Calculated properties

transition-state theory on rev-vdW-DF2//r2SCAN+rVV10 predicts that the reaction AcOH → OAc* + H* (by O-H scission; AcOH = acetic acid) on OH-terminated amorphous Al2O3 (7.2 OH nm⁻²) (1.11 nm² cell, gas at 10 Pa) (remark: this method missed its lab check on sticking probabilities; includes a surface proton's move; one patch of a glass that a learned potential made; the slab has a lower form) has a log10(k/s⁻¹) from the adsorbed state at 250 °C of 11.2.
transition-state theory on HSE06-D3(BJ)//r2SCAN+rVV10 predicts that the reaction Ge2H6 → GeH3* + GeH3* (opening one of the surface's Si-O bonds) on a-SiO2 in the dried state (surface concentration of free OH: 1.4/nm²) with Si sites that are strained and exposed (1.45 nm² cell, gas at 10 Pa) (remark: r2SCAN+rVV10 missed its lab check on sticking probabilities; one patch of a glass that a learned potential made; the slab has a lower form; with estimated vibrations) has a log10(k/s⁻¹) from the adsorbed state at 250 °C of -2.3.
transition-state theory on HSE06-D3(BJ)//r2SCAN+rVV10 predicts that the reaction [C5H9O2]* + HfCl4 → Cl* + [C5H9O2]HfCl3 at a full inhibitor layer of pivalic acid (bound by tBuCOOH + NH2* → C5H9O2* + NH3; 3.4 per nm²) on non-crystalline Si3N4 with 4.3 surface NH2 and 4.3 surface NH per square nanometer (1.16 nm² cell, gas at 10 Pa) (remark: not checked against measurements; from a constrained structure, not a true saddle; its edge-sharing tetrahedra may be unusually reactive; one patch of a glass that a learned potential made; the slab has a lower form; with estimated vibrations) has a log10(k/s⁻¹) from the adsorbed state at 250 °C of -25.1.
transition-state theory on optB88-vdW//r2SCAN+rVV10 gives the reaction SiMe2(NMe2)2 → SiMe2(NMe2)* + NMe2* (SiMe2(NMe2)2 = bis(dimethylamino)dimethylsilane) on OH-terminated amorphous HfO2 (6.7 OH nm⁻²) (1.19 nm² cell, gas at 10 Pa) (remark: r2SCAN+rVV10 missed its lab check on sticking probabilities; one patch of a glass that a learned potential made; with estimated vibrations) a log10(k/s⁻¹) from the adsorbed state at 250 °C of -1.8.
transition-state theory on optB88-vdW//r2SCAN+rVV10 gives the reaction Ru(EtCp)(NC4H4) → Ru(EtCp)* + NC4H4* (Ru(EtCp)(NC4H4) = (ethylcyclopentadienyl)(pyrrolyl)ruthenium) at a full inhibitor layer of acetic acid (bound by AcOH → C2H3O2* + ½ H2; 7.6 per nm²), less one molecule per cell, on clean Ru(0001) (1.57 nm² cell, gas at 10 Pa) (remark: not checked against measurements; a surface atom is drawn up, over an unknown barrier; an inhibitor lifts off the surface, over an unknown barrier; from a constrained structure, not a true saddle; includes a rearrangement of the surface; the inhibitors move aside, over an unknown barrier; with estimated vibrations) a log10(k/s⁻¹) from the adsorbed state at 250 °C of -54.4.
transition-state theory on optB88-vdW//r2SCAN+rVV10 gives the reaction MoCl5 → MoCl4* + Cl* at a full inhibitor layer of aniline (bound by aniline + OH* → C6H6N* + H2O; 2.7 per nm²) on OH-terminated amorphous TiO2 (4.1 OH nm⁻²) (1.46 nm² cell, gas at 10 Pa) (remark: not checked against measurements; its electronic state is in doubt; one patch of a glass that a learned potential made; with estimated vibrations) a log10(k/s⁻¹) from the adsorbed state at 400 °C of 9.8.
transition-state theory on rev-vdW-DF2//r2SCAN+rVV10 predicts that the reaction [C4H9S]* + Hf(NO3)4 → NO3* + [C4H9S]Hf(NO3)3 at a full inhibitor layer of butanethiol (bound by BuSH → C4H9S* + ½ H2; 6.1 per nm²), less one molecule per cell, on clean Cu(111) (1.48 nm² cell, gas at 10 Pa) (remark: not checked against measurements; from a constrained structure, not a true saddle; the adsorbed precursor is ionized, so this holds only at about one per cell; the products lie above the transition state; with estimated vibrations) has a log10(k/s⁻¹) from the adsorbed state at 250 °C of -11.5.